Computed values

Within r²SCAN, an O atom (bonded to 2 In, 1 Ga and 1 Zn; 3.17 Å from the defect) at interstitial H (charge +1; as a hydroxyl; nearest metals Zn at 2.4 Å, In at 2.7 Å, Zn at 2.9 Å, Ga at 3.0 Å and Zn at 3.0 Å) in amorphous InGaZnO$_{4}$ cooled from the melt at 3 K/ps (remark: such values missed their lab check; a learned potential made the glass; includes a lasting rearrangement of the glass) is found to have a ¹⁷O quadrupole coupling constant (C_Q) of 4.15 MHz and a η (EFG) of 0.14. The reaction Ru(tmm)(CO)3 → Ru(tmm)(CO)2* + CO (Ru(tmm)(CO)3 = tricarbonyl(trimethylenemethane)ruthenium) at a full inhibitor layer of acetylacetone (enol) (bound by Hacac + OH* → C5H7O2* + H2O; 2.8 per nm²), less one molecule per cell, on Cu2O(100) with 5.6 bridging OH per nm² (a model of copper's native oxide) (1.43 nm² cell) was studied in optB88-vdW//r2SCAN+rVV10 (remark: not checked against measurements; from a constrained structure, not a true saddle), where its ΔE$_{TS}$ (vs. separated reactants) equals 0.93 eV, its E$_{TS}$ − E$_{IS}$, with the adsorbed state as initial state (IS) equals 1.74 eV and its transition-state energy difference between the inhibited and uninhibited surfaces (inhibited − uninhibited, each at its best site) equals 0.27 eV. The Au$_{Si}$–F$_{i}$ center in elemental silicon-I (charge 0, spin 1, about Cs symmetry, nucleus: F with 1 Si at 1.62 Å, part of the defect, 3.01 Å from the atom with the most spin) was studied in HSE (remark: the ground state is unsure; in a test radical the isotropic part was over 25% off the all-electron value), where its principal value of A(¹⁹F) with the smallest magnitude equals -5.63 MHz, its ¹⁹F principal hyperfine coupling constant (intermediate in magnitude) equals -8.66 MHz, its largest-magnitude principal value of the ¹⁹F hyperfine tensor equals -12.7 MHz and its core spin-polarization component of the ¹⁹F isotropic HFCC equals -4.56 MHz. Within r2SCAN with HSE06 band edges, the Ba$_{Sc}$ defect in ScAl$_{7}$N$_{8}$ (Cm) (ordered alloy, chemical potentials referenced to the elemental phases) (remark: not converged with the cell's size; not checked against measurements) is found to have a formation energy for E$_{F}$ in the middle of the band gap of 7.23 eV and a defect charge state q (E$_{F}$ at midgap) of -1 e. the gas-phase dissociative ionization e⁻ + CH2=CF → CH2C⁺ + F + 2 e⁻ (parent molecule: 1-fluorovinyl radical) was studied in r2SCAN-D4//ωB97X-D3(BJ) (remark: not checked against measurements), where its thermodynamic threshold (T = 0 K) equals 15.41 eV. Within RPBE//rev-vdW-DF2, the reaction Ti(NH3)Cl3* → Ti(NH2)Cl3* + H* on N/Ti-terminated TiN(100) is found to have an E$_{a}$ from the adsorbed reactant of 0.61 eV. Within CCSD(T)//ωB97X-D3(BJ), the gas-phase dissociative ionization e⁻ + TeEtF → TeEt + F⁺ + 2 e⁻ (remark: not checked against measurements) is found to have a thermodynamic threshold (T = 0 K) of 20.93 eV. Within r2SCAN with HSE06 band edges, the Pd$_{Ge}$ defect in zinc-blende GeSi (under the most favourable growth conditions for the dopant, Δμ_Pd = -1.02 eV and Δμ_Ge = 0 eV relative to the elemental phases) (remark: the defect may not keep this charge in a larger cell; not checked against measurements) is found to have a ΔE$_{f}$(q = -3) with the Fermi energy at the VBM of 5.58 eV. Within HSE06 ΔSCF on r2SCAN geometries, an O atom (neighbours Ga at 1.84 Å (which has 4 O), Ga at 2.05 Å (5 O), Zn at 2.07 Å (5 O), In at 2.30 Å (4 O); 2.94 Å from the defect) at interstitial H (charge -1; as H on metal; nearest metals In at 1.7 Å, Ga at 2.9 Å, In at 3.0 Å, In at 3.4 Å and In at 3.4 Å) in amorphous In-Ga-Zn oxide (In:Ga:Zn = 3:1:2) (remark: not checked against measurements; a learned potential made the glass; usually not the lowest form at this charge; without the cell's charged background, about 0.2 eV higher per unit of positive charge) is found to have an O 1s binding energy relative to the average for oxygen in the defect-free film of 0.14 eV. A Ga atom (bonded to 4 O at 1.82 to 1.86 Å) in amorphous In-Ga-Zn-O (In:Ga:Zn = 5:1:3) (melt-quench model no. 3, without defects) was studied in r²SCAN (remark: such values missed their lab check; a learned potential made the glass), where its ⁷¹Ga NMR quadrupolar coupling parameter C_Q equals -11.2 MHz and its η (EFG) equals 0.77. CHOH(a) → COH(a) + H(a) on the Si-terminated (110) face of Mo$_{5}$Si$_{3}$ was studied in rev-vdW-DF2 (remark: not checked against measurements), where its reaction energy with each species adsorbed separately equals -0.55 eV. Within r2SCAN-D4/SMD//B3LYP-D4 with no outer waters, the aqueous conversion of [Ga(C2H8N2)2(H2O)2]³⁺ (octahedral, singlet, ligand bound by 4 amine N) to [Ga(C2H9N2)2(OH)2(H2O)]³⁺ (trigonal bipyramidal, singlet, ligand bound by 2 amine N, protonated at amine N ×2) (balanced by liquid water; ligand, in any protonation state: ethylenediamine) (remark: not checked against measurements) is found to have a ΔG° at 25 °C of 21.9 kJ mol⁻¹.